DFT results

At the the study of doping limits (r2SCAN, against HSE06's band edges) level, HgLi₂SiO₄ (space group #121) shows an E_CBM − E_pin for n-type doping of 0.57 eV and an E_pin(p-type) − E_VBM of 0.69 eV.
At the HSE06 level, CaHfO₃ (calcium hafnium oxide) (space group #140) shows a calculated minimum vertical gap between the valence and conduction bands of 5.83 eV, a calculated band gap with SOC of 5.70 eV, a density ρ of 6.82 g/cm^3 and an energy relative to competing phases of 64 meV/atom.
According to r2SCAN, the (011) surface of Ca4Ni4Ge3 (space group Cmcm) (no spin) has a γ_surf of 1.0 J m-2.
At the r2SCAN level, strontium aluminum arsenide (SrAl₂As₂) (space group #194) shows a V/N of 25 Å³/atom.
At the RPBE level, a (211) slab of thulium nickel boride (TmNiB₄) (space group #55) (remark: on (211), with the saddle 0.33 eV below the gas) shows a dissociative adsorption barrier of gas-phase H₂S (RPBE) of 0.00 eV.
At the r2SCAN, harmonic level, stannite ZnCu₂SiTe₄ (space group #121) shows a lowest Γ-point optical phonon frequency (r2SCAN, negative if imaginary) of 57 cm⁻¹, a highest q = 0 phonon frequency from the analytic part of the r2SCAN dynamical matrix of 347 cm⁻¹, a minimum r2SCAN phonon frequency at cell-doubling zone-boundary points (negative if imaginary) of 41 cm⁻¹, a r2SCAN most negative phonon frequency (0 if no imaginary modes) of 0 cm⁻¹, an upper limit of the r2SCAN phonon spectrum of 353 cm⁻¹ and a r²SCAN mean phonon frequency of 146 cm⁻¹.
According to r2SCAN+rVV10, the Sc₅CN₄(310) surface (space group #87) has a WF of 4.2 eV.
According to r2SCAN+U, yttrium molybdenum oxide (YMoO₃) (space group #148) has a V/N of 13 Å³/atom.
At the G₀W₀@r2SCAN, with the vacuum from r2SCAN level, the (3-2-12) surface of Sr6YSc(BO3)6 (space group R-3) shows an electron affinity from one-shot GW of 0.05 eV and an E_vac − E_VBM (G0W0, lowest-energy surface) of 8.11 eV.
At the r2SCAN+rVV10, harmonic level, strontium copper germanide (Sr₃CuGe₂) (space group #62) shows a lowest Γ-point optical phonon frequency (r2SCAN, negative if imaginary) of 28 cm⁻¹, a highest q = 0 phonon frequency from the analytic part of the r2SCAN dynamical matrix of 167 cm⁻¹, a minimum r2SCAN phonon frequency at cell-doubling zone-boundary points (negative if imaginary) of 18 cm⁻¹, a r2SCAN most negative phonon frequency (0 if no imaginary modes) of 0 cm⁻¹, an upper limit of the r2SCAN phonon spectrum of 176 cm⁻¹ and a r²SCAN mean phonon frequency of 112 cm⁻¹.
At the r2SCAN level, thallium tungsten oxide (Tl₆WO₁₂) (space group #148) shows a density ρ of 10.27 g/cm^3, an energy relative to competing phases of -3 meV/atom and a cohesive energy Ec of 3.98 eV per atom.
At the r2SCAN level, calcium tin oxide (Ca₃Sn₂O₇) (space group #36) shows an incompressibility of 147 GPa.
According to r2SCAN, against HSE06's band edges, Oᵢ in GeSi₃O₈ (space group #154) has a donor ionisation energy (EC − ED) of 5.78 eV, an EA − EV of 3.73 eV and a deepest defect energy level (above the VBM or below the CBM, whichever is closer) of 3.24 eV.
At the RPBE level, a (001) slab of magnesium mercury telluride (MgHg₄Te₅) (space group #119) (remark: relaxed again to a volume 8% larger than its try's) shows a DFT (RPBE) adsorption energy for H* of 0.99 eV.
At the HSE06 level, Ba₃SbBO₃ (space group #194) shows a calculated band gap Eg of 2.4 eV.
At the r2SCAN level, intermetallic ThPt₂Zn₄ (space group #136) shows a V/N of 17 Å³/atom.
According to r2SCAN+rVV10, DySbTe2Se (space group R3m) has an elastic shear modulus of 20 GPa and an elastic modulus (E) of 50 GPa.
According to r2SCAN, the (-111) surface of La27Ir17Zn (space group P1) has a γ_surf of 0.8 J m-2.
At the HSE06+D3 level, N₈H₃₂GeTe₃Br₂₄ (space group #221) shows a net spin moment of 0.0 μB per atom.
According to r2SCAN+U fit to orders, zinc nickel oxide (ZnNiO₂) (space group #166) (transition: Néel) has a Weiss constant from a fit to ordered spin states of 0.0 K.
As measured, PbTe (Fm-3m) has a bulk modulus of 41.1 GPa (NaCl type, single crystal, 298 K, ultrasonic). At the r2SCAN+rVV10 level, rock salt lead(II) telluride shows an incompressibility of 45 GPa.
According to HSE06, Mg₂SnO₄ (magnesium orthostannate) (space group #74) has a calculated minimum vertical gap between the valence and conduction bands of 3.29 eV.
At the r2SCAN level, a (001) slab of strontium copper arsenide (SrCu₂As₂) (space group #139) shows a WF of 2.2 eV.
According to rev-vdW-DF2, Bi₄TeS₂ (space group #166) has an enthalpy of formation of -0.2 eV per atom.
According to r2SCAN, α-aluminum trifluoride has a mean surface energy of the equilibrium morphology of 1.11 J m-2, a fraction of the Wulff shape covered by the predominant {hkl} family of 28 %, an equilibrium morphology flatness of 1, an elongation of the equilibrium crystal habit of 1.02, an equilibrium crystal shape (ECS) sphericity Ψ of 0.961 and a 5 nm particle formation energy of -3.777 eV per atom.
According to HSE06, spinel CdAl2O4 (space group Fd-3m) has a calculated minimum vertical gap between the valence and conduction bands of 4.48 eV and a calculated band gap with SOC of 4.47 eV.
According to r2SCANh, Y₂₇BN₂₆ (space group #225) (non-spin-polarized) has a V/N of 15 Å³/atom.
According to r2SCAN+rVV10, Pd₄Sb₃Te₅ (space group #146) has an incompressibility of 86 GPa.
At the derived from HSE06, and from the study of a defect (r2SCAN, against HSE06's band edges, with one trapped carrier's self-interaction removed) level, K_Ca in calcium oxide (CaO₃) (space group #41) shows a distance from the dopant's acceptor transition level to the nearer of the VBM and CBM of 1.36 eV.
According to PBEsol, Ba16O15S (space group Im-3m) has an enthalpy of formation of -2.5 eV per atom.
According to r2SCAN, the intermetallic Ta₅Ga₃(110) surface (space group #140) (slab: large) has an energy of hydrogen adsorption with the regularized-restored SCAN (r²SCAN) functional of -1.141 eV.
According to r2SCAN, lutetium palladium silicide (Lu₅Pd₄Si₆) (space group #71) has a V/N of 18 Å³/atom.